CsKCa2P2 [P4mm] | PBEsol | static dielectric constant ε_0 15
rutile-type zirconia | PBEsol | static dielectric constant ε_0 35 [experiment: ZrO2 (phase not stated): static permittivity 24 (approximate, gate dielectric)]